At the ωB97M-V//ωB97X-D3(BJ) level, the gas-phase dissociation SiMe(NCO) → Si(NCO) + CH3 (remark: not checked against measurements) shows a ΔE$_{diss}$(0 K) of 3.18 eV. At the B2GP-PLYP-D3(BJ)//ωB97X-D3(BJ) level, the gas-phase dissociation Mg(SH) → Mg + SH (remark: not checked against measurements) shows a ΔE$_{diss}$(0 K) of 2.01 eV. According to PBE0-D3(BJ)//ωB97X-D3(BJ), the gas-phase dissociation GeMe3(SiCl3) → GeMe2(SiCl3) + CH3 (remark: not checked against measurements) has a ΔE$_{diss}$(0 K) of 3.25 eV. According to CCSD(T)//ωB97X-D3(BJ), BaCl → Ba + Cl (gas phase) (remark: not checked against measurements) has a ΔE$_{diss}$(0 K) of 4.53 eV.